With r2SCAN+rVV10, we obtain for TiO2:Al,F (rutile, 1 Al_Ti + 1 F_O in 8 f.u.) (lowest in energy of the arrangements tried, relaxed to σij = 0, Cm space group, indexed on the ideal rutile cell with a ≤ b) (remark: not checked against measurements; undoped rutile TiO2 comes out much too soft; includes local shifts around the defects) a mean polar off-centring of titanium along the a axis of 0.013 Å, a mean Ti polar displacement ⟨ub⟩ of 0.013 Å, an average Ti polar off-centering along c of 0.052 Å and an ionic polarisation using formal charges of 9.2 μC/cm2.

With LDA, we obtain for BaTiO3 perovskite containing 1 titanium vacancy and 2 oxygen vacancies per 8 formula units (most stable configuration found, fully relaxed, monoclinic Cm, pseudocubic a ≤ b ≤ c) (remark: not checked against measurements; includes local shifts around the defects) a mean polar off-centring of titanium along the a axis of 0.046 Å, a mean Ti polar displacement ⟨ub⟩ of 0.046 Å and an average Ti polar off-centering along c of 0.053 Å.

With PBEsol, we obtain for TiO2:Mg,F (rutile, 1 Mg_Ti + 2 F_O in 16 f.u.) (lowest in energy of the arrangements tried, relaxed to σij = 0, Cm space group, indexed on the ideal rutile cell with a ≤ b) (remark: not checked against measurements; functionals disagree on whether it's polar; undoped rutile TiO2 comes out much too soft; includes local shifts around the defects) a mean polar off-centring of titanium along the a axis of 0.001 Å, a mean Ti polar displacement ⟨ub⟩ of 0.001 Å and an average Ti polar off-centering along c of 0.019 Å.

With r2SCAN+rVV10, we obtain for Sn-doped rutile TiO2 (1 Sn replacing Ti in 8 formula units) (coherent (001) film in the P1 phase at +2% biaxial strain, ideal rutile axes chosen so that a ≤ b) (remark: not checked against measurements; functionals disagree on whether it's polar; undoped rutile TiO2 comes out much too soft; includes local shifts around the defects) a mean polar off-centring of titanium along the a axis of 0.013 Å, a mean Ti polar displacement ⟨ub⟩ of 0.016 Å and an average Ti polar off-centering along c of 0.003 Å.

Calculations on perovskite BaTiO3 with 1 Y and 1 Ta both substituting for Ti per 8 formula units (most stable configuration found, fully relaxed, monoclinic Cm, pseudocubic a ≤ b ≤ c) with LDA (remark: not checked against measurements; includes local shifts around the defects) yield a mean polar off-centring of titanium along the a axis of 0.073 Å, a mean Ti polar displacement ⟨ub⟩ of 0.073 Å and an average Ti polar off-centering along c of 0.177 Å.

With r2SCAN+rVV10, we obtain for the 4-formula-unit SrTiO3 perovskite supercell with 3 Ba substituted for Sr (lowest arrangement found, (110) film at 0% biaxial strain, space group Pm, pseudocubic axes a ≤ b) (remark: not checked against measurements; for one orientation of the dopants; omits the quantum motion that keeps real SrTiO3 non-polar; includes local shifts around the defects) a mean polar off-centring of titanium along the a axis of 0.094 Å, a mean Ti polar displacement ⟨ub⟩ of 0.094 Å and an average Ti polar off-centering along c of 0.092 Å.

With r2SCAN+rVV10, we obtain for rutile TiO2 ((101) film strained 25% of the way to the lattice of MoO2, space group P1, the ideal rutile cell's axes) (remark: not checked against measurements; its symmetry isn't settled; undoped rutile TiO2 comes out much too soft) a mean polar off-centring of titanium along the a axis of 0.000 Å, a mean Ti polar displacement ⟨ub⟩ of 0.000 Å, an average Ti polar off-centering along c of 0.000 Å and an ionic polarisation using formal charges of 0.0 μC/cm2.

Calculations on rutile-structured TiO2 with 1 magnesium substituted for titanium and 1 missing oxygen atom per 8 formula units (lowest-energy configuration found, (110) film under 0% biaxial strain, space group Cm, ideal rutile axes with a ≤ b) with LDA (remark: not checked against measurements; for one orientation of the dopants; undoped rutile TiO2 comes out much too soft; includes local shifts around the defects) yield a mean polar off-centring of titanium along the a axis of 0.004 Å, a mean Ti polar displacement ⟨ub⟩ of 0.004 Å and an average Ti polar off-centering along c of 0.094 Å.